First-principles data

1. La3SmCr4O12 (Pm): r²SCAN+U, with HSE06's ε∞ total (electronic + ionic) dielectric constant 20.0
2. V5GaC2 (Immm), (001) surface: r²SCAN+rVV10 WF 4.60 eV
3. zinc-blende indium antimonide: r²SCAN+rVV10 rigidity modulus 22 GPa, modulus of elasticity 58 GPa [experiment: shear modulus 24.2 GPa (zincblende, isotropic polycrystal average), Young's modulus 61.9 GPa (zincblende, isotropic polycrystal average)]
4. Cd2Sb2AsI (C2/c): HSE06 calculated E_g 1.09 eV
5. YAgCr2O8 (yttrium silver chromium oxide) (I-4): r2SCAN atomic volume 12.0 Å³ per atom
6. chalcopyrite BeSnP2: phonons at Γ and the response to a field (r²SCAN) ε_s (AMSET input) 11.7, effective POP energy 40 meV
7. AgAlGeSe4 (I-4): G₀W₀@r²SCAN electron complexity factor (G0W0) 1, electron effective mass m* from single-shot GW along the axis of smallest mass 0.21 m_e, G0W0 electron effective mass along the heaviest direction 0.34 m_e, assured N_v*K* for electrons from one-shot GW 1, assured conduction-band density of states effective mass in the G0W0 approximation 0.22 m_e
8. BaCa2Y6O12 (barium calcium yttrium oxide) (P-6): r2SCAN calculated density 5.14 g/cm^3, energy above the convex hull of competing phases 39 meV atom⁻¹, E_coh per atom 6.71 eV atom⁻¹